Cd-doped wurtzite ZnO with Cd on 25% of cation sites, (0001) film under +2% biaxial strain, one quasirandom Zn36Cd12O48 supercell, lowest of the unconstrained polarization-reversal paths found, 48 f.u. reversed by LDA (remark: not checked against measurements) => switching barrier E_b 50.5 meV per formula unit
one additional C atom incorporated in an amorphous MoN matrix, in one cell, at the highest saddle of the easiest endless path, with nearby atoms Mo 1.91, N 1.95, Mo 2.07, Mo 2.22 Å away by r2SCAN (remark: a learned potential made the glass) => imaginary vibrational frequency of C in the fixed host, lowest of three modes 341 cm⁻¹, frozen-host C vibrational frequency ν_2 (second of three in ascending order) 397 cm⁻¹, carbon vibrational wavenumber in the fixed host (highest of three modes) 798 cm⁻¹
GaF3(01-12) at its sixfold site, ligand transfer F* + SiHCl(CH3)2 → Cl* + SiHF(CH3)2, which hands Cl to a top Ga atom (originally bonded to 6 F), 2.01 nm² cell by rev-vdW-DF2//r2SCAN+rVV10 (remark: not checked against measurements) => pre-reaction adsorption energy, negative for a bound state -1.03 eV, overall reaction energy, separated reactants to separated products -0.60 eV, energy of the adsorbed products relative to the separated reactants, before desorption -1.68 eV, product desorption energy 1.08 eV
alpha-Al2O3 [R-3c], Co on Al's site, charge +1, spin 1/2, about C3 symmetry, nucleus: O with 3 Al at 1.88 to 2.01 Å and 1 Co at 1.90 Å, 1.9 Å from the atom with the most spin, mean of 3 alike by HSE06 => isotropic ¹⁷O HFCC 0.06 MHz, anisotropic part b of the ¹⁷O hyperfine interaction (A∥ = a_iso + 2b) 6.24 MHz, oxygen-17 quadrupole coupling constant (QCC) -5.06 MHz, electric field gradient asymmetry parameter 0.64, spin-up minus spin-down electron count in the atom's Voronoi cell -0.027 electrons, integrated p spin density inside the atomic PAW sphere -0.025 electrons
loss of one I atom from adsorbed MoO2I to the surface, forming MoO2* and I*, on Si-terminated Mo5Si3(110) by RPBE//rev-vdW-DF2 (remark: an earlier saddle may be higher; no saddle, and the path may rise further) => peak energy of the proposed reaction pathway with respect to the adsorbed reactant 0.08 eV
amorphous In-Ga-Zn oxide (In:Ga:Zn = 5:1:3), O atom (bonded to 2 In and 1 Zn; 3.91 Å from the defect) at an O vacancy holding one H (charge -1; as H on metal; the missing O was bonded to 2 In and 2 Zn; nearest metals In at 1.7 Å, In at 2.0 Å, Zn at 2.3 Å, Zn at 2.9 Å and Ga at 3.6 Å) by r2SCAN (remark: not checked against measurements; a learned potential made the glass; it may ionize in a larger cell; metals trap two of the electrons, and in HSE06 such forms are almost never as stable as charge +1; without the cell's charged background, about 0.2 eV higher per unit of positive charge; with the core hole its sign may differ) => initial-state ΔBE(O 1s) vs. the O mean in the defect-free film -0.25 eV, change in the atom's initial-state O 1s binding energy on introducing the defect -0.14 eV
ZnInGaO4 [R3m, no. 160], vanadium-for-zinc substitution, ordered cell, defect charge +1, 2S = 2 by r2SCAN => minimum principal value of the onsite force-constant tensor Φ_ii of the vanadium atom 17.1 eV/Å², on-site force constant of V along the intermediate principal axis 23.3 eV/Å², on-site spring constant k_max of vanadium in the direction of greatest stiffness 23.3 eV/Å²
bilayer of GaSe-type GaInS2 (S-Ga-In-S from the bottom) on SnSe2 with its upper layer shifted 5/12 of the cell's long diagonal from AbC CbbC stacking, stacking written bottom first, anion sites capitalized, strained to a common cell, AbC AccA stacking sits at 1/3 by r2SCAN+rVV10 (remark: not checked against measurements) => energy relative to AbC AccA stacking 8.11 meV per unit cell, vertical separation between the closest atomic planes of neighboring layers 3.245 Å, electrostatic potential of the top vacuum region relative to the bottom one -322.0 mV